{"compound": "a-InGaO (In:Ga = 2:1)", "system": "O atom (neighbours Ga at 2.01 Å (which has 5 O), In at 2.14 Å (5 O), In at 2.15 Å (6 O), In at 2.37 Å (6 O)), undefected host, quenched structure no. 4", "method": "r2SCAN meta-GGA", "remark": "not checked against measurements; a learned potential made the glass", "O 1s XPS binding energy shift (initial-state approximation) referenced to the mean of all O sites in the defect-free film [eV]": -0.04}
{"compound": "a-GaZnO (Ga:Zn = 1:2)", "system": "O atom (neighbours Ga at 1.85 Å (which has 4 O), Ga at 1.90 Å (4 O), Zn at 1.94 Å (4 O); 2.88 Å from the defect) at an O vacancy (charge +2; the missing O was bonded to 1 Ga and 3 Zn; nearest metals Zn at 2.1 Å, Ga at 2.3 Å, Zn at 2.5 Å, Zn at 2.7 Å and Zn at 2.9 Å)", "method": "r2SCAN meta-GGA", "remark": "not checked against measurements; a learned potential made the glass; includes a lasting rearrangement of the glass; without the cell's charged background, about 0.2 eV higher per unit of positive charge; with the core hole its sign may differ", "O 1s XPS binding energy shift (initial-state approximation) referenced to the mean of all O sites in the defect-free film [eV]": 0.82, "O 1s binding energy shift in the initial-state approximation, relative to the same atom without the defect [eV]": 0.68}
{"compound": "a-InGaO (In:Ga = 1:1)", "system": "O atom (bonded to 1 In and 3 Ga; 2.54 Å from the defect) at an O vacancy with one H 3.2 Å away (charge -1; as H on metal; the missing O was bonded to 3 In and 1 Ga; the metals nearest to the vacant site are Ga at 1.7 Å, In at 1.8 Å, In at 2.5 Å, Ga at 3.6 Å and Ga at 3.7 Å)", "method": "r2SCAN meta-GGA", "remark": "not checked against measurements; a learned potential made the glass; metals trap two of the electrons, and in HSE06 such forms are almost never as stable as charge +1; without the cell's charged background, about 0.2 eV higher per unit of positive charge; with the core hole its sign may differ", "O 1s XPS binding energy shift (initial-state approximation) referenced to the mean of all O sites in the defect-free film [eV]": 0.36, "O 1s binding energy shift in the initial-state approximation, relative to the same atom without the defect [eV]": 0.14}
{"compound": "amorphous InGaZnO₄ with a low mass density of 5.53 g cm⁻³", "system": "O atom (bonded to 1 Ga and 2 Zn; 3.79 Å from the defect) at interstitial H (charge -1; as H on metal; nearest metals Ga at 1.5 Å, Ga at 2.7 Å, Ga at 2.8 Å, Ga at 3.2 Å and Zn at 3.3 Å)", "method": "r2SCAN meta-GGA", "remark": "not checked against measurements; a learned potential made the glass; usually not the lowest form at this charge; includes a lasting rearrangement of the glass; without the cell's charged background, about 0.2 eV higher per unit of positive charge; with the core hole its sign may differ", "O 1s XPS binding energy shift (initial-state approximation) referenced to the mean of all O sites in the defect-free film [eV]": -0.14, "O 1s binding energy shift in the initial-state approximation, relative to the same atom without the defect [eV]": -0.02}
{"compound": "amorphous In-Ga-Zn-O (In:Ga:Zn = 1:4:1)", "system": "O atom (bonded to 1 In, 1 Ga and 2 Zn; 3.33 Å from the defect) at an O vacancy (charge 0; the missing O was bonded to 1 In, 1 Ga and 1 Zn; nearest metals In at 2.3 Å, Zn at 2.3 Å, Ga at 2.6 Å, Ga at 2.6 Å and Zn at 3.2 Å)", "method": "r2SCAN meta-GGA", "remark": "not checked against measurements; a learned potential made the glass; it may ionize in a larger cell; includes a lasting rearrangement of the glass; with the core hole its sign may differ", "O 1s XPS binding energy shift (initial-state approximation) referenced to the mean of all O sites in the defect-free film [eV]": -0.22, "O 1s binding energy shift in the initial-state approximation, relative to the same atom without the defect [eV]": -0.21}
{"compound": "amorphous In-Ga-Zn-O (In:Ga:Zn = 2:3:1)", "system": "O atom (bonded to 1 In, 2 Ga and 1 Zn; 2.96 Å from the defect) at an O vacancy (charge 0; the missing O was bonded to 1 In and 2 Ga; nearest metals Ga at 1.7 Å, Ga at 1.8 Å, In at 2.6 Å, In at 3.2 Å and Zn at 3.5 Å)", "method": "r2SCAN meta-GGA", "remark": "not checked against measurements; a learned potential made the glass; with the core hole its sign may differ", "O 1s XPS binding energy shift (initial-state approximation) referenced to the mean of all O sites in the defect-free film [eV]": 0.85, "O 1s binding energy shift in the initial-state approximation, relative to the same atom without the defect [eV]": -0.15}
{"compound": "amorphous Ga-Zn oxide (Ga:Zn = 2:1)", "system": "O atom (bonded to 2 Ga and 1 Zn; 2.72 Å from the defect) at interstitial H (charge -1; as a hydroxyl; nearest metals Ga at 2.4 Å, Zn at 2.5 Å, Zn at 2.6 Å, Zn at 2.6 Å and Ga at 2.7 Å)", "method": "r2SCAN meta-GGA", "remark": "not checked against measurements; a learned potential made the glass; metals trap two of the electrons; includes a lasting rearrangement of the glass; without the cell's charged background, about 0.2 eV higher per unit of positive charge; with the core hole its sign may differ", "O 1s XPS binding energy shift (initial-state approximation) referenced to the mean of all O sites in the defect-free film [eV]": -0.17, "O 1s binding energy shift in the initial-state approximation, relative to the same atom without the defect [eV]": -0.43}
{"compound": "a-GaZnO (Ga:Zn = 5:1)", "system": "O atom (bonded to 3 Ga; 2.50 Å from the defect) at an O vacancy (charge +2; the missing O was bonded to 3 Ga; nearest metals Ga at 1.8 Å, Ga at 2.0 Å, Ga at 2.4 Å, Ga at 3.2 Å and Ga at 3.2 Å)", "method": "r2SCAN meta-GGA", "remark": "not checked against measurements; a learned potential made the glass; without the cell's charged background, about 0.2 eV higher per unit of positive charge; with the core hole its sign may differ", "O 1s XPS binding energy shift (initial-state approximation) referenced to the mean of all O sites in the defect-free film [eV]": 0.19, "O 1s binding energy shift in the initial-state approximation, relative to the same atom without the defect [eV]": 0.40}